According to HSE06 on r²SCAN geometries, an O atom (bonded to 2 Ga and 1 Zn; 2.39 Å from the defect) at interstitial H (charge -1; as H on metal; nearest metals Ga at 1.8 Å, Zn at 1.8 Å, Zn at 2.0 Å, Ga at 2.7 Å and In at 3.5 Å) in a-InGaZnO₄ (cooling rate 270 K/ps) (remark: such values missed their lab check; a learned potential made the glass; usually not the lowest form at this charge) has a ¹⁷O QCC (C_Q) of 4.62 MHz.